Computed values

We ran r2SCAN on Mo9Ge in P-1 and found that its mean atomic volume is 15.5 Å³/atom.

We ran r2SCAN on NaCaFe2Te4 in P2/m and found that its total magnetic moment per atom is 0.00 μ_B/atom.